First-principles data

anatase TiO2 (I41/amd), (110) surface, 8.0 Å film | PBEsol | surface energy σ: 1.2 J m⁻² [expt.: TiO2 (anatase, I41/amd): mean surface energy 0.74 J/m² (anhydrous surface)]
ordered In₀.₂₅Ga₀.₇₅As₀.₅Sb₀.₅ (No. 156), (112̄0) face, 6.4-Å-thick slab | PET-MAD-S 1.6 (machine-learned potential) | surface energy σ: 0.5 J m⁻²